{"compound": "surface reaction *SiO → *O + *Si on the Mo(110) surface already carrying 10.7 oxygen atoms per nm²", "system": "periodic surface cell of 1.12 square nanometres", "method": "harmonic transition-state theory on RPBE//rev-vdW-DF2", "remark": "the layer has a lower arrangement that the search missed; the saddle has no imaginary mode on a rigid slab; the layer rearranges into a higher form than its reference, and a lower one may exist; any barrier to entering the layer is left out", "log10 of the reaction probability per collision from the gas (300 °C, if the layer doesn't block it)": 0.0}